Calculated properties

We ran r²SCAN on Pd6Au3In [R-3m] and found that its mass density is 13.87 g cm⁻³, its formation energy with respect to competing phases is 30 meV/atom, its cohesive energy is 3.96 eV per atom and its DOS at E$_{F}$ is 0.69 per eV per atom. We ran r²SCAN+rVV10 on Pb$_{2}$PtHfSn$_{2}$O$_{12}$ [P2/c] and found that its mass density is 9.16 g cm⁻³ and its cohesive energy is 5.05 eV per atom. We ran r²SCAN on MoNi intermetallic [P2$_{1}$/m] and found that its mass density is 9.97 g cm⁻³, its formation energy with respect to competing phases is 40 meV/atom, its cohesive energy is 5.12 eV per atom and its DOS at E$_{F}$ is 0.89 per eV per atom. When NiMnF$_{8}$ (nickel manganese fluoride) [Imm2] is calculated with r²SCAN+rVV10, the mass density is 4.12 g cm⁻³ and the cohesive energy is 3.66 eV per atom. We ran r²SCAN on Sc$_{3}$WRu$_{4}$ intermetallic [Im$\bar{3}$m] and found that its mass density is 9.55 g cm⁻³, its cohesive energy is 6.18 eV per atom and its DOS at E$_{F}$ is 0.298 per eV per atom. We ran r²SCAN+rVV10 on ScGeSe$_{3}$ [P$\bar{3}$1m] and found that its mass density is 4.70 g cm⁻³, its formation energy with respect to competing phases is 15 meV/atom and its cohesive energy is 4.38 eV per atom. We ran r²SCAN+U on NaNd$_{2}$FeO$_{6}$ (sodium neodymium iron oxide) [P2$_{1}$] and found that its mass density is 5.92 g cm⁻³ and its formation energy with respect to competing phases is 121 meV/atom. When Ti15Mo5N19 [P4/m] is calculated with r²SCAN, the mass density is 6.38 g cm⁻³, the formation energy with respect to competing phases is 46 meV/atom, the cohesive energy is 6.42 eV per atom and the DOS at E$_{F}$ is 0.39 per eV per atom. When Fe$_{13}$O$_{20}$ (iron oxide) [I4$_{1}$/a] is calculated with r²SCAN+U, the mass density is 4.77 g cm⁻³ and the DOS at E$_{F}$ is 0.308 per eV per atom. Measurements on MgB4 (Pnma) find a density of 2.495 g/cm³ (pycnometry). When magnesium tetraboride (MgB$_{4}$) [Pnma] is calculated with r²SCAN, the mass density is 2.53 g cm⁻³, the formation energy with respect to competing phases is -5 meV/atom and the cohesive energy is 5.45 eV per atom. We ran r²SCAN+rVV10 on TlNb3O8 [C2/m] and found that its mass density is 5.54 g cm⁻³, its formation energy with respect to competing phases is 20 meV/atom and its cohesive energy is 6.47 eV per atom. We ran r²SCAN on IrPt$_{2}$ intermetallic [P$\bar{3}$m1] and found that its mass density is 21.61 g cm⁻³, its cohesive energy is 6.10 eV per atom and its DOS at E$_{F}$ is 1.459 per eV per atom. When NaSnGe$_{4}$N$_{7}$ [P31c] (no spin) is calculated with r²SCAN, the mass density is 5.54 g cm⁻³ and the cohesive energy is 4.22 eV per atom. Experimentally, SnO (P4/nmm) has a density of 6.45 g/cm³ (tetragonal, 298 K) and a cohesive energy of 837.1 kJ/mol (enthalpy of atomisation at 298.15 K). When alpha-SnO [P4/nmm] is calculated with r²SCAN+rVV10, the mass density is 6.52 g cm⁻³ and the cohesive energy is 4.58 eV per atom. When Ca$_{2}$Mg intermetallic [Fddd] is calculated with r²SCAN, the mass density is 1.58 g cm⁻³, the cohesive energy is 1.99 eV per atom and the DOS at E$_{F}$ is 0.931 per eV per atom. When Mg$_{3}$TeSe$_{2}$ [P$\bar{3}$m1] is calculated with r²SCAN, the mass density is 4.43 g cm⁻³, the formation energy with respect to competing phases is 62 meV/atom and the cohesive energy is 3.35 eV per atom. We ran r²SCAN+U on Ca$_{8}$Ti$_{7}$H$_{4}$O$_{20}$ [P1] and found that its mass density is 3.59 g cm⁻³ and its formation energy with respect to competing phases is 51 meV/atom. We ran r²SCAN on Bi$_{15}$CuTi$_{15}$MoO$_{56}$ [C2] and found that its mass density is 7.19 g cm⁻³, its formation energy with respect to competing phases is 26 meV/atom and its cohesive energy is 5.47 eV per atom. In experiments on ThCr2Si2 (I4/mmm), the density is 7.53 g/cm³ (ThCr2Si2 type, X-ray density, X-ray diffraction). We ran r²SCAN on ThCr$_{2}$Si$_{2}$ (thorium chromium silicide) [I4/mmm] and found that its mass density is 7.25 g cm⁻³, its formation energy with respect to competing phases is -164 meV/atom, its cohesive energy is 5.02 eV per atom and its DOS at E$_{F}$ is 0.33 per eV per atom. We ran r²SCAN on Hf$_{6}$Pd$_{4}$Pt$_{4}$Al$_{3}$Sn$_{3}$ [P$\bar{4}$m2] and found that its mass density is 11.82 g cm⁻³, its cohesive energy is 5.85 eV per atom and its DOS at E$_{F}$ is 0.35 per eV per atom. When yttrium(III) telluride (Y$_{2}$Te$_{3}$) [Fddd] is calculated with r²SCAN+rVV10, the mass density is 5.38 g cm⁻³, the formation energy with respect to competing phases is -86 meV/atom and the cohesive energy is 4.92 eV per atom. When MgCdHfO$_{4}$ (magnesium cadmium hafnium oxide) [P4$_{1}$22] is calculated with r²SCAN+rVV10, the mass density is 7.09 g cm⁻³, the formation energy with respect to competing phases is 41 meV/atom and the cohesive energy is 5.89 eV per atom. We ran r²SCAN on BaMgBeTe$_{3}$ (barium magnesium beryllium telluride) [Cmcm] and found that its mass density is 5.12 g cm⁻³ and its cohesive energy is 3.53 eV per atom. We ran r²SCAN on Nb$_{2}$Co$_{2}$AlSb (niobium cobalt aluminum antimonide) [P$\bar{4}$m2] and found that its mass density is 7.59 g cm⁻³, its formation energy with respect to competing phases is 60 meV/atom and its cohesive energy is 5.09 eV per atom.